Calculated properties

formula; symmetry; case; functional; electron affinity [eV]
BeZnS2; Pmc21; (010) surface, 6.3 Å film; HSEsol; 2.50
CaZnP; C2/m; (110) surface, 7.4 Å film; GGA-PBEsol; 3.76
(100)-oriented tetragonal Ba4PBiO surface; I4mm; d_slab = 10.2 Å; HISS+SOC; 1.49
HfZr3S8; R-3m; sheet, 2 layers; HSE06+D3; 5.18